[transition-state theory on r²SCAN+rVV10] OH/H-terminated Si0.5Ge0.5(100), OH on the dimer Si and H on the dimer Ge, alternating sides along the row, reaction O-H* + ZnEt2 → O-ZnEt* + C2H6 (first ligand exchange), surface supercell of 1.22 nm² (remark: this method missed its lab check on barriers; one random arrangement of the alloy): log10[k(300 °C)/s⁻¹], starting from the adsorbed state = 6.5, log10[k(400 °C)/s⁻¹], starting from the adsorbed state = 7.4
[DFT (r2SCAN)] amorphous form of InGaZnO4, O atom (bonded to 1 In, 2 Ga and 1 Zn; 3.11 Å from the defect) at an O vacancy holding one H (charge -1; as H on metal; the missing O was bonded to 1 In and 2 Ga; nearest metals Ga at 1.7 Å, Ga at 1.8 Å, In at 2.4 Å, Zn at 2.8 Å and Zn at 3.2 Å) (remark: such values missed their lab check; a learned potential made the glass; metals trap two of the electrons, and in HSE06 such forms are almost never as stable as charge +1): oxygen-17 quadrupolar coupling C_Q = 3.64 MHz, quadrupole asymmetry parameter η = 0.86
[r²SCAN+rVV10] Si(100)-(2×1), with one NH2 and one H on each dimer, and every NH2 on the same side of the row, band of the rock of CH3 bonded to N (mixed with the rock of CH3 bonded to C; rock of CH2 bonded to C and N; the higher in wavenumber of 2 such; 3 modes per cell) at the reacting site after the step N-H* + Hf(NEtMe)4 → N-Hf(NEtMe)3* + HNEtMe, 1.2 nm² cell (remark: the product may have lower forms): lowest harmonic normal-mode frequency within the band = 1216 cm^-1, highest harmonic frequency in the band = 1227 cm^-1
[PBEsol ΔSCF on r²SCAN+rVV10 geometries] hydroxylated anatase TiO2(001) at a terminal OH coverage of 4.7 nm⁻², C atom (in C6H15O3Ti; bonded to 3 H and C; one of 4 alike) of the adsorbed product of the step O-Ti(OiPr)3* + H2O → O-Ti(OH)(OiPr)2* + iPrOH (earlier: Ti(OiPr)4 binds at O-H and loses OiPr as iPrOH), surface concentration Γ = 0.78 nm⁻² (remark: not checked against measurements; the real surface's full reconstruction is left out; the product may have lower forms): core-level C 1s binding-energy shift (relative to C bonded to 3 H and C in gaseous Ti(OiPr)4) = -0.21 eV
[harmonic transition-state theory on rev-vdW-DF2] dissociation step Mo(CO)5(ad) → Mo(CO)4(ad) + CO(ad) on β-Mo2N(001) with mixed Mo/N termination (remark: this method missed its lab check on barriers; a bond is so stretched that an adsorbate may be little more than its pieces; a ligand is bound by another atom than usual; only an estimate, as no saddle converged): log₁₀(k_−1/s⁻¹), reverse step, per site with θ = 1 for each reacting adsorbate, T = 300 °C = 11.0
[r²SCAN on r²SCAN+rVV10 geometries] 10-cation-layer free-standing (001) slab of α-PbO2-structured GeO2 (Pbcn), Miller indices referred to a 4.3 × 5.3 × 4.8 Å cell, clean surface (remark: not checked against measurements): specific surface energy (mean of both faces) = 1.42 J/m2
[hybrid DFT (HSE06)] O interstitial near the amorphous Al2O3/amorphous InGa3Zn2O8 interface, interface 1, depth 5.8 Å (a-InGa3Zn2O8), coordinated by 1 O at charge +2 and by 1 Ga, 2 In, 1 Zn at charge -2 (remark: one site in one model; the defect moves or rebonds away from this site; its depth differs with its charge; this method missed its lab check): effective correlation energy U for defect charge q = 0 = 1.09 eV, effective correlation energy U for defect charge q = -1 = -1.20 eV
[RPBE on r²SCAN geometries] HfC (Fm-3m), Cd dopant on a C site (CdC) (remark: not checked against measurements): Cd impurity formation energy, referenced to bulk Cd and diamond = 5.90 eV